DFT results

ScHfRu2 (Immm) by PET-OMat-S (machine-learned potential) => highest zone-centre vibration of the computed cell 263.1 cm⁻¹
TiRuIrIn (F-43m) by r²SCAN+rVV10 => volume 15 Å³/atom